Calculated properties

PBE0-D3(BJ)//ωB97X-D3(BJ) gives the homogeneous gas-phase protolytic reaction between Ga(CH3)F2 and HF producing GaF3 and CH4 (remark: the same calculation in ωB97M-V missed its lab check on activation energies) a ΔH‡(298 K) relative to separated reactants on the singlet surface of 40.9 kJ/mol.

PW6B95-D3(BJ)//ωB97X-D3(BJ) gives the homogeneous gas-phase protolytic reaction between Ta(NH2)2Cl3 and NH3 producing Ta(NH2)3Cl2 and HCl (remark: the same calculation in ωB97M-V missed its lab check on activation energies; the saddle lies below the separated products) a ΔH‡(298 K) relative to separated reactants on the singlet surface of 39.0 kJ/mol.

PBE0-D3(BJ)//ωB97X-D3(BJ) gives the homogeneous gas-phase protolytic reaction between AlH(CH3)2 and CH3SH producing Al(CH3S)(CH3)2 and H2 (remark: the same calculation in ωB97M-V missed its lab check on activation energies) a ΔH‡(298 K) relative to separated reactants on the singlet surface of -26.9 kJ/mol.

PW6B95-D3(BJ)//ωB97X-D3(BJ) predicts that the homogeneous gas-phase protolytic reaction between Ga(C2H5)3 and PH3 producing Ga(C2H5)2(PH2) and C2H6 (remark: the same calculation in ωB97M-V missed its lab check on activation energies) has a ΔH‡(298 K) relative to separated reactants on the singlet surface of 90.0 kJ/mol.

PW6B95-D3(BJ)//ωB97X-D3(BJ) gives gas-phase Rh(Me-amd)(CO)2 + CH3 -> Rh(CH3NC(CH2)NCH3)(CO)2 + CH4 (Me-amd: N,N'-dimethylacetamidinate) (remark: the same calculation in ωB97M-V missed its lab check on activation energies) a H(TS) − H(separated reactants) at 298 K on the doublet (S = 1/2) surface of 29.9 kJ/mol.

r2SCAN-D4//ωB97X-D3(BJ) predicts that the protolytic ligand substitution of Co(CH2CHCH2)(CO)3(g) with CH3CH(CH3)OH(g) that produces Co(CH3CH(CH3)O)(CO)3(g) and releases CH3CHCH2(g) (remark: the same calculation in ωB97M-V missed its lab check on activation energies) has an activation enthalpy at 298 K relative to the separated reactants on the triplet surface of 138.6 kJ/mol.

CCSD(T)//ωB97X-D3(BJ) predicts that the homogeneous gas-phase protolytic reaction between HfCl3F and HCl producing HfCl4 and HF (remark: the same calculation in ωB97M-V missed its lab check on activation energies; its basis overbinds saddles with such heavy atoms, so the barrier is probably too low) has a ΔH‡(298 K) relative to separated reactants on the singlet surface of 23.3 kJ/mol.

r2SCAN-D4//ωB97X-D3(BJ) gives the homogeneous gas-phase protolytic reaction between SnClI and HI producing SnI2 and HCl (remark: the same calculation in ωB97M-V missed its lab check on activation energies; the saddle lies below the separated products) a ΔH‡(298 K) relative to separated reactants on the singlet surface of -28.5 kJ/mol.

PBE0-D3(BJ)//ωB97X-D3(BJ) predicts that the oxidative addition of CH4 to Rh(C2H4)2(acac) in the gas phase, giving RhH(C2H4)2(acac)(CH3) (acac: acetylacetonate) (remark: the same calculation in ωB97M-V missed its lab check on activation energies) has a ΔH‡(298 K) relative to separated reactants on the singlet surface of 156.6 kJ/mol.

PW6B95-D3(BJ)//ωB97X-D3(BJ) gives the gas-phase insertion reaction of SiHCl with SiHCl3 giving SiHCl2SiHCl2 (remark: the same calculation in ωB97M-V missed its lab check on activation energies) a ΔH‡(298 K) relative to separated reactants on the singlet surface of -4.9 kJ/mol.

ωB97M-V//ωB97X-D3(BJ) predicts that the gas-phase protolysis Ni(CH2CHCH2)Cp + HBr → Ni(CH2CHCH2)Br + CpH (remark: this method missed its lab check on activation energies) has a ΔH‡(298 K) relative to separated reactants on the singlet surface of 51.7 kJ/mol.

ωB97M-V//ωB97X-D3(BJ) predicts that the gas-phase oxidative addition of Cl2 to PtCl2(CO)2 to form PtCl4(CO)2 (remark: this method missed its lab check on activation energies; spin-contaminated) has a ΔH‡(298 K) relative to separated reactants on the singlet surface of 210.0 kJ/mol.

CCSD(T)//ωB97X-D3(BJ) gives the gas-phase ligand exchange SiF4 + TiCl4 → SiClF3 + TiCl3F (remark: not checked against measurements; its basis overbinds saddles with such heavy atoms, so the barrier is probably too low) a ΔH‡(298 K) relative to separated reactants on the singlet surface of 103.5 kJ/mol.

PBE0-D3(BJ)//ωB97X-D3(BJ) gives the gas-phase ligand exchange TiHCl3 + SiH4 → TiH2Cl2 + SiH3Cl (remark: not checked against measurements; the saddle lies below the separated products) a ΔH‡(298 K) relative to separated reactants on the singlet surface of 81.1 kJ/mol.

CCSD(T)//ωB97X-D3(BJ) predicts that the silyl-transfer reaction CoCl2 + SiH2Cl2 → Co(SiHCl2)Cl + HCl in the gas phase (remark: not checked against measurements; the saddle lies below the separated products; its basis overbinds saddles with such heavy atoms, so the barrier is probably too low) has a H(TS) − H(separated reactants) at 298 K on the quartet path of 130.1 kJ/mol.

PW6B95-D3(BJ)//ωB97X-D3(BJ) gives the gas-phase reaction CoCp2 + SiCl(OSiH3)3 → CoCpCl + Si(OSiH3)3(cyclo[CHCHCHCHCH]) (second reactant: a molecular model of a chloride; surface modeled: silica) (remark: not checked against measurements) a H(TS) − H(separated reactants) at 298 K on the quartet path of 121.5 kJ/mol.

PBE0-D3(BJ)//ωB97X-D3(BJ) predicts that the gas-phase protolysis Pt(CH3O)(CH3)2Cp + CH3OH → Pt(CH3O)2(CH3)Cp + CH4 (remark: the same calculation in ωB97M-V missed its lab check on activation energies; part of the path wasn't followed, so the barrier may be higher) has a ΔH‡(298 K) relative to separated reactants on the singlet surface of 146.1 kJ/mol.

PW6B95-D3(BJ)//ωB97X-D3(BJ) predicts that the gas-phase protolysis Mo(NH2)Cl4 + NH3 → Mo(NH2)2Cl3 + HCl (remark: the same calculation in ωB97M-V missed its lab check on activation energies) has a H(TS) − H(separated reactants) at 298 K on the doublet (S = 1/2) surface of 30.4 kJ/mol.

ωB97M-V//ωB97X-D3(BJ) predicts that the homogeneous gas-phase protolytic reaction between SiCl2(NH2)2 and NH3 producing SiCl(NH2)3 and HCl (remark: this method missed its lab check on activation energies; the saddle lies below the separated products) has a ΔH‡(298 K) relative to separated reactants on the singlet surface of 6.9 kJ/mol.

r2SCAN-D4//ωB97X-D3(BJ) predicts that the gas-phase abstraction V(N(CH3)2)4 + CH3 → V(CH3NCH2)(N(CH3)2)3 + CH4 (remark: the same calculation in ωB97M-V missed its lab check on activation energies) has an activation enthalpy at 298 K relative to the separated reactants on the triplet surface of 10.0 kJ/mol.

CCSD(T)//ωB97X-D3(BJ) gives the homogeneous gas-phase protolytic reaction between Nb(CH3)3Cl2 and HCOOH producing Nb(HCOO)(CH3)3Cl and HCl (remark: the same calculation in ωB97M-V missed its lab check on activation energies; the saddle lies below the separated products; its basis overbinds saddles with such heavy atoms, so the barrier is probably too low) a ΔH‡(298 K) relative to separated reactants on the singlet surface of 4.5 kJ/mol.

PW6B95-D3(BJ)//ωB97X-D3(BJ) predicts that the homogeneous gas-phase protolytic reaction between RuF5 and CH3CH2OH producing Ru(CH3CH2O)F4 and HF (remark: the same calculation in ωB97M-V missed its lab check on activation energies; the saddle lies below the separated products) has a H(TS) − H(separated reactants) at 298 K on the quartet path of -89.5 kJ/mol.

PW6B95-D3(BJ)//ωB97X-D3(BJ) predicts that the gas-phase oxidative addition of CH3OH to RhCl(PF3) to form RhH(CH3O)Cl(PF3) (remark: the same calculation in ωB97M-V missed its lab check on activation energies) has a ΔH‡(298 K) relative to separated reactants on the singlet surface of 18.8 kJ/mol.

PBE0-D3(BJ)//ωB97X-D3(BJ) predicts that the O-transfer channel of the gas-phase RuH2(PF3)3 + N2O reaction leading to RuH2(O)(PF3)3 + N2 (remark: the same calculation in ωB97M-V missed its lab check on activation energies; a far lower saddle may exist) has a ΔH‡(298 K) relative to separated reactants on the singlet surface of 142.8 kJ/mol.

ωB97M-V//ωB97X-D3(BJ) gives the gas-phase reaction CoCp2 + SiF(OSiH3)3 → CoCpF + Si(OSiH3)3(cyclo[CHCHCHCHCH]) (second reactant: a molecular model of a fluoride; surface modeled: silica) (remark: not checked against measurements; the saddle lies below the separated products; spin-contaminated) a H(TS) − H(separated reactants) at 298 K on the doublet (S = 1/2) surface of 156.4 kJ/mol.

PBE0-D3(BJ)//ωB97X-D3(BJ) gives the homogeneous gas-phase protolytic reaction between WO(NH2)3F and NH3 producing WO(NH2)4 and HF (remark: the same calculation in ωB97M-V missed its lab check on activation energies; the saddle lies below the separated products) a ΔH‡(298 K) relative to separated reactants on the singlet surface of 62.8 kJ/mol.

r2SCAN-D4//ωB97X-D3(BJ) gives the gas-phase protolytic release of EtCpH from (EtCp)Rh(CO)2 by PH3, leaving Rh(PH2)(CO)2 (EtCpH: 1-ethylcyclopentadiene) (remark: the same calculation in ωB97M-V missed its lab check on activation energies; the saddle lies below the separated products) a ΔH‡(298 K) relative to separated reactants on the singlet surface of 64.5 kJ/mol.

ωB97M-V//ωB97X-D3(BJ) gives the gas-phase protolysis MoCp2Cl2 + HCOOH → Mo(HCOO)CpCl2 + CpH (remark: this method missed its lab check on activation energies) an activation enthalpy at 298 K relative to the separated reactants on the triplet surface of 119.3 kJ/mol.

r2SCAN-D4//ωB97X-D3(BJ) predicts that the silyl-transfer reaction RuF5 + SiHCl3 → Ru(SiCl3)F4 + HF in the gas phase (remark: not checked against measurements; a far lower saddle may exist) has a H(TS) − H(separated reactants) at 298 K on the quartet path of 49.9 kJ/mol.

r2SCAN-D4//ωB97X-D3(BJ) predicts that the gas-phase abstraction Rh(Me-amd)(CO)2 + Br → Rh(CH3NC(CH2)NCH3)(CO)2 + HBr (Me-amd: N,N'-dimethylacetamidinate) (remark: the same calculation in ωB97M-V missed its lab check on activation energies; the saddle lies below the separated products) has a H(TS) − H(separated reactants) at 298 K on the doublet (S = 1/2) surface of -2.3 kJ/mol.

ωB97M-V//ωB97X-D3(BJ) gives gas-phase ligand exchange between InF3 and SiH(CH3)3 to form InHF2 and SiF(CH3)3 (remark: not checked against measurements) a ΔH‡(298 K) relative to separated reactants on the singlet surface of -31.2 kJ/mol.

PBE0-D3(BJ)//ωB97X-D3(BJ) gives the homogeneous gas-phase protolytic reaction between Pt(CH3O)(CH3)(CO)2 and CH3OH producing Pt(CH3O)2(CO)2 and CH4 (remark: the same calculation in ωB97M-V missed its lab check on activation energies) a ΔH‡(298 K) relative to separated reactants on the singlet surface of 179.2 kJ/mol.